First-principles data

Q: What does r²SCAN give for chalcopyrite BeSiN2 in I-42d?
A: The specific heat at constant volume at 298 K is 0.764 J/(g K).

Q: What does r²SCAN give for In4GeS3 in I4/mmm (remark: without LO-TO splitting)?
A: The highest-frequency Γ mode without LO–TO splitting is 212 cm-1.

Q: What does r²SCAN give for Sc6Al2O in Fm-3m?
A: The average frequency weighted by the Sc partial VDOS is 179 cm-1, the average frequency weighted by the Al partial VDOS is 224 cm-1 and the average frequency weighted by the O partial VDOS is 372 cm-1.

Task: estimate the r2SCAN + SOC result for Nb3Cr3C in Fd-3m (remark: The undoped crystal's own electrons and holes change the coefficient by 10 μV/K or more up to 10²¹ per cm³ at 300 K, up to 10²¹ at 600 K and up to 10²¹ at 900 K, and the second set's often at heavier doping and lower temperature too. Those values, of which some even have their sign reversed, hang on the overlap, and on giving electrons and holes the same relaxation time. r2SCAN can close a real gap. HSE06 gives these bands no gap).
Answer: intrinsic conductivity normalised by the relaxation time τ at 300 K 23 ×10¹⁸ per Ω m s, intrinsic conductivity normalised by the relaxation time τ at 600 K 28 ×10¹⁸ per Ω m s and intrinsic conductivity normalised by the relaxation time τ at 900 K 32 ×10¹⁸ per Ω m s

Q: What does r²SCAN give for Ca2In2O5 in Pnma?
A: The clamped-ion dielectric permittivity ε(∞) is 3.90, the ionic dielectric constant is 9.08, the real part of the refractive index is 1.97, the linear birefringence is 0.030, the reflectivity below the band gap is 0.107 and the electronic part of the polarisability (α_el) is 15.0 Å³ per formula unit.

Q: What does r2SCAN+U give for Cr2UO6 in P-31m (at T = 300 K)?
A: The median mean free path of heat-carrying phonons is 96 nm, the median phonon group velocity (heat-carrying modes) is 3.3 km/s and the median τ_ph (heat carriers) is 25 ps.

Task: estimate the r²SCAN result for NiFeS4 in P21/c.
Answer: formation energy -0.46 eV/atom

Q: What does r²SCAN give for Ca2BiTaO6 in Cmc21?
A: The largest phonon frequency in the Brillouin zone is 866 cm-1, the maximum ω_LO(Γ) is 866 cm-1, the centroid of the phonon DOS is 314 cm-1, the Debye temperature Θ_D based on the mean phonon frequency ⟨ω⟩ is 603 K, the largest gap in the vibrational density of states (VDOS) is 145 cm-1 and the ZPVE is 58.4 meV atom⁻¹.

Q: What does r²SCAN give for NiHf2S4 in Cm?
A: The Ni–S nearest-neighbor distance is 2.18 angstrom and the Hf–S nearest-neighbor distance is 2.51 angstrom.

Task: estimate the r2SCAN+U result for FeTi2O2(PO4)2 in P21/c.
Answer: Fe root mean square displacement (1D RMSD) at 0 K 0.043 angstrom, Ti root mean square displacement (1D RMSD) at 0 K 0.039 angstrom, P root mean square displacement (1D RMSD) at 0 K 0.039 angstrom and O root mean square displacement (1D RMSD) at 0 K 0.059 angstrom

Task: estimate the r2SCAN + SOC result for holes in the valence band of GaAl3N4 in P-43m.
Answer: Seebeck coefficient at 900 K and a carrier concentration of 1e+18 cm⁻³ 850 μV K⁻¹, Seebeck coefficient at 900 K and a carrier concentration of 1e+19 cm⁻³ 651 μV K⁻¹, Seebeck coefficient at 900 K and a carrier concentration of 1e+20 cm⁻³ 453 μV K⁻¹ and Seebeck coefficient at 900 K and a carrier concentration of 1e+21 cm⁻³ 257 μV K⁻¹

Q: What does PBEsol + SOC give for Sr2Pt2Cu in Immm?
A: The T_c (μ* = 0.10) is 0.00 K and the T_c (μ* = 0.16) is 0.00 K.

Task: estimate the HSE06 + SOC result for electrons in K2NaTlF6 in Fm-3m.
Answer: maximum power factor per unit relaxation time (PF/τ) at 300 K 3.4 ×10¹⁰ W/(m K² s), maximum power factor per unit relaxation time (PF/τ) at 600 K 9.3 ×10¹⁰ W/(m K² s) and maximum power factor per unit relaxation time (PF/τ) at 900 K 16 ×10¹⁰ W/(m K² s)

Q: What does r2SCAN+U give for the oxygen 1s core state in AlV2O4 in I41/amd?
A: The Fermi-referenced E_B is 530.62 eV.

Task: estimate the r²SCAN result for the indium 3d core state in hexagonal gadolinium indate (reference: indium, in space group 139).
Answer: VBM-referenced binding energy (BE) 442.67 eV, core-level binding energy shift -1.23 eV, initial-state contribution to the binding energy shift -2.85 eV and screening contribution to the core-level shift 1.62 eV

Q: What does r2SCAN+rVV10 give for orthorhombic silicon diphosphide in Pbam (at T = 300 K)?
A: The frequency at 50% cumulative lattice thermal conductivity is 94 cm-1 and the frequency at 90% cumulative lattice thermal conductivity is 195 cm-1.